Simulation summary

In2Pd2MgLi (space group P-3m1, no. 164) was studied in r2SCAN meta-GGA, where its Bader partial charge averaged over Li sites equals 0.85 e, its Bader partial charge averaged over Mg sites equals 1.56 e, its Bader partial charge averaged over Pd sites equals -1.25 e and its Bader partial charge averaged over In sites equals 0.05 e.
Within r2SCAN meta-GGA, Pt6Rh2Mo (space group P4_2/mnm, no. 136) is found to have a ħω_p (intraband, unscreened) of 4.73 eV, a smallest eigenvalue of the unscreened plasma frequency tensor of 4.49 eV, a quasi-static Q_LSPR (−ε_1/ε_2) at 633 nm of 0.66, a percentage of solar radiation absorbed by an opaque slab of 24 %, a visible light transmission (VLT) through a 10 nm film of 10 % and an energy width ΔE of the hyperbolic window of 0.00 eV.